{"compound": "amorphous InGaZnO4 quenched at 3 K/ps", "system": "O atom (bonded to 1 In, 1 Ga and 2 Zn; 2.93 Å from the defect) at interstitial H (charge +1; as a hydroxyl; nearest metals Zn at 2.4 Å, Zn at 2.5 Å, In at 2.6 Å, In at 2.8 Å and Ga at 3.3 Å)", "method": "LAK on r²SCAN geometries", "remark": "such values missed their lab check; a learned potential made the glass", "electric quadrupole coupling constant C_Q of the O-17 nucleus [MHz]": -1.31}